Computed values

Q: What does BEEF-vdW give for Cu3Ni2AgIn2 (space group R3m)?
A: The N(E) within ~0.2 eV of EF is 0.461 states/eV per atom.